crystal; symmetry; case; expt.; method; remark; result
SnZrO4; P2_1/c; -; -; rigid-ion Morse (force field); -; "shear modulus (Hill average) 137.7 GPa; Young's modulus (Hill average) 350.2 GPa; Poisson's ratio (Hill average) 0.271; longitudinal speed of sound in a polycrystal 8.115 km/s; transverse speed of sound in a polycrystal 4.545 km/s; elastic Debye temperature 669.8 K"
MgAl2O4 spinel; Fd-3m; -; formation enthalpy -3.3877 eV/atom (spinel, 298 K); DFT (PBE); -; formation energy -2.93 eV per atom
Ca2Ni6P5; I4/mmm; As substituting for P (site 1 of 3), 10% As; -; DFT (PBEsol); -; density of states within about 0.4 eV of the Fermi level 0.554 states/eV per atom
InScSiGeO7; P1; -; -; DFT (r2SCAN); -; computed band gap 3.75 eV
La2SrS2Se2; Cc; S-site P (site 1 of 2), x_P = 12.5%; -; revPBE; -; computed gap between filled and empty levels 0.000 eV
AlZn2Zr; P4/mmm; Al-site Cd, x_Cd = 25%; -; DFT (PBEsol); -; "lattice constant a 4.049 Å; lattice constant c 4.041 Å; mean distance from the doped site to its 12 nearest neighbours 2.894 Å; change in volume per atom 2.078 %"
(10-10)-oriented Al2YN3 surface; P-3m1; film thickness 8.1 Å; -; DFT (PBE); -; computed band gap 0.00 eV
Zn3Pt3Ge2; Pm; Zn-site Mg (next to 5 Pt and 1 Zn), 1/12 substitution; -; DFT (PBE); doubtful: it includes the strain energy of another functional's geometry; substitution energy -0.41 eV
SrSi2-type BaSi2; -; Si-site Sb, 1/16 substitution; -; DFT (PBE); -; substitution energy 0.03 eV
VF4; -; Mo substituting for V in a sheet, 1 in 4; -; DFT (LDA); -; work function 6.57 eV
Ru2Pt; Immm; (010) surface, 5.7 Å film; -; LDA+SOC; doubtful: it includes the strain energy of another functional's geometry; surface energy 3.38 J/m²
(0001)-oriented A-type Y2O3 surface; -; film thickness 5.8 Å; -; DFT (r2SCAN); -; "mean distance to the nearest neighbour 2.277 Å; distance between the film's outermost nuclei 4.198 Å; shortest distance between two atoms 2.205 Å"
Al2GeSiO7; Cm; -; -; MACE-MPA-0 (machine-learned potential); -; formation energy -2.71 eV per atom
ZrMoN2; P-6m2; -; -; DFT (PBEsol); -; "elastic constant C33 616.3 GPa; elastic constant C44 176.9 GPa"
NiTe2; Pa-3; Ni-site Cr, 1/8 substitution; -; DFT (PBE); doubtful: the moment doesn't fit the electron count, so bands are partly filled on this k-mesh; computed gap between filled and empty levels 0.000 eV
InAl4GaN6; P1; -; -; DFT (PBE); doubtful: it includes the strain energy of another functional's geometry; energy of mixing from InGa5N6 and InAl5N6 in the R3 structure -7.095 meV/atom
BeMgO2; P3m1; (11-20) surface, 4.5 Å film; -; DFT (PBEsol); -; ionization potential 5.52 eV
Rh3Hf3SiGe2; P-6; -; -; PET-MAD-S 1.6 (machine-learned potential); -; bulk modulus 160 GPa
(001)-oriented rock salt YN surface; Fm-3m; film thickness 22.1 Å; -; DFT (PBE); -; electron affinity 3.07 eV
Hg; -; thin (001)-oriented layer, ~8 Å thick, outermost Hg replaced by Zn; -; DFT (r2SCAN); -; computed band gap 0.00 eV
Sc2CuGeN4; P-6m2; (11-20) surface, 5.1 Å film; -; DFT (PBEsol); -; surface energy 1.18 J/m²
Hf3S4Se2; P-3m1; neutral Hf vacancy (next to 6 S), 36-atom host supercell, chemical potentials taken from the elemental phases; -; PBE+D3(BJ); -; formation energy 8.94 eV
Janus PtSSe; -; two-dimensional (2D) nanosheet, number of layers: 1; -; PBE+D3(BJ); doubtful; ionization potential 6.32 eV
(100)-oriented CuAuZr2Hf2 surface; C2/m; film thickness 16.9 Å; -; DFT (PBEsol); -; surface energy 2.51 J/m²